DFT results

Compound; Symmetry; Method; Calculated bandgap energy [eV]
rhombohedral MgTiN₂; No. 166; DFT-HSE06; 1.28